ωB97M-V/C-PCM//B3LYP-D4 predicts that the aqueous cleavage of the Sn-O bond of Sn(CH3)(OH)2-OSn(OH)2CH3 (a cluster model of a tin-oxo resist) by HF2⁻ with NH4⁺ (reactants plus 3 explicit H2O, preformed etchant complex conc. 1 M, incoming group attaches to the metal first) (remark: this method missed its lab check; the metal has fewer neighbors than in many solids, so may react far more easily than its film; the metal may hold too few waters; ωB97M-V's barriers on metals are below measured ones; forms with a further bridge, which can be much lower, were left out) has a ΔG‡(25 °C, largest rise from reactants or any earlier minimum) of 33.9 kJ/mol and a base-10 logarithm of the per-bond Eyring rate in s⁻¹ at 25 °C and a pre-associated etchant concentration of 1 mol L⁻¹ of 6.9. r²SCAN on r²SCAN+rVV10 geometries predicts that a freestanding rutile-type TiO2 (P42/mnm) nanosheet with (110) faces and a thickness of 6 cation layers ((2×1) surface supercell, unpassivated, 2 Sm_Ti + 1 V_O per 38 Å², dopants in the central layers) (remark: not checked against measurements) has a solution energy (taking up bixbyite Sm2O3 and giving off rutile TiO2) of 0.648 eV per Sm and a magnitude of the change in the vacuum-level step ΔE_vac due to doping of 0.46 eV. DFT (PBEsol) gives an isolated Cu adatom on Pt(111) covered with 0.25 ML of I (remark: the added element's arrangement is assumed) a nearest-neighbor I distance at the lowest-energy site of 2.53 Å, a perpendicular height over the clean surface's highest atom, in the most favorable site of -0.22 Å, a net atomic charge from Bader analysis at the most stable site of 0.33 e and an absolute Hirshfeld spin moment of the adatom at its most stable site of 0.00 μ_B. PBEsol on HSE06 geometries predicts that the (In_Sn–N_O) defect complex in tetragonal rutile tin dioxide (charge +3, spin 1/2, about C1 symmetry, nucleus: O with 1 N at 1.34 Å and 2 Sn at 2.16 to 2.35 Å, 1.34 Å from the atom with the most spin) has a Fermi contact hyperfine coupling a_iso of ¹⁷O of -11.5 MHz, an anisotropic ¹⁷O hyperfine coupling constant b (A∥ = a + 2b) of -36.0 MHz, a ¹⁷O quadrupole coupling constant of -10.5 MHz and a Voronoi spin population of the atom of 0.214 electrons. harmonic transition-state theory on optB88-vdW//rev-vdW-DF2 gives the dissociation of AlH(CH3)2* into Al(CH3)2* and H* on the Al-terminated θ-CuAl2(001) surface precovered with 6.8 I atoms/nm² (simulation cell of 1.46 nm² in the surface plane) (remark: the same calculation in rev-vdW-DF2 missed its lab check on clean surfaces' barriers; the surface itself rearranges; the layer rearranges into a higher form than its reference, and a lower one may exist; any barrier to entering the layer is left out) a common logarithm of the reaction probability per surface collision from the gas phase at 300 °C, layer blocking not included of -1.7. r²SCAN+rVV10 gives a free-standing (100) film of 6 cation layers cut from cubic (fluorite, Fm-3m) CeO2 (at -2% biaxial strain, bare) (remark: not checked against measurements) an avg. cation Bader charge, cation layer no. 1 from surface, avg. of both faces of 2.32 e, an avg. cation Bader charge, cation layer no. 2 from surface, avg. of both faces of 2.38 e and an avg. cation Bader charge, cation layer no. 3 from surface, avg. of both faces of 2.38 e. PBEsol on rescaled r²SCAN geometries predicts that a freestanding NW (wire axis ∥ [001], D = 1 nm) of titanium disilicide [#70] (a shortest and c longest, Ti16Si32 per period, 48 atoms in total, 300 K, current parallel to the wire) (remark: not checked against measurements; partly reconstructed from the ideal cut; functionals differ widely on its moments) has a conductivity ratio σ/σ_bulk assuming equal, constant relaxation times of 0.0511. HSE06 hybrid DFT gives Zn_Hf defect near the interface between amorphous HfO2 and the amorphous InGaZnO4 beneath it (layer: amorphous HfO2, distance from interface 2: 5.5 Å, bonded atoms: 7 O) (remark: one site in one model; a metastable level; this method missed its lab check; includes rebonding) a Franck–Condon (vertical) transition level from charge -1 to -2, above Ev of a-InGaZnO4 of 3.20 eV, a lattice relaxation energy following the vertical -1 → -2 transition of 1.86 eV and a 1D configuration coordinate offset ΔQ, charge states -1/-2 of 13.6 amu^½ Å. RPBE at r²SCAN's lattice predicts that the (C_O–Hf_Al) defect complex in alpha-alumina [#167] (q = 0, point group C1) has an average distance between the defect C atom and 2 neighboring Al atoms of 1.909 Å. DFT (PBEsol) gives the band of the Ga-O stretch of O bonded to Ga and Si (mixed with the Si-O stretch of O bonded to Ga and Si; symmetric Si-C stretch of CH3 bonded to Si; one mode per cell) at the reacting site after the step O-H* + SiMe3(NMe2) → O-SiMe3* + HNMe2 on amorphous InGaZnO4 with 6.9 OH per nm² (1.2 nm² cell) (remark: one small patch, and a learned potential made the glass; the product may have lower forms) a mean internuclear distance r of the bonds taking part in the stretch of 1.775 Å. r²SCAN+rVV10//rev-vdW-DF2 predicts that the reaction Co(cyclo[C(CHCH3)CHCHCHCH])(EtCp)* → Co(EtCp)* + cyclo[C(CHCH3)CHCHCHCH]* on Co/Si-terminated CoSi2(110) (remark: the same calculation in rev-vdW-DF2 missed its lab check) has an activation barrier relative to the adsorbed reactant of 0.50 eV. harmonic transition-state theory on RPBE//rev-vdW-DF2 gives the reaction RhF6* → RhF5* + F* on Al/Rh-terminated RhAl(110) precovered with 4.0 C2H5 per nm² (1.01 nm² cell) (remark: the layer rearranges into a higher form than its reference, and a lower one may exist; any barrier to entering the layer is left out; may be too fast, as any rise to the separated fragments isn't counted) a common logarithm of the reaction probability per surface collision from the gas phase at 300 °C, layer blocking not included of 0.0.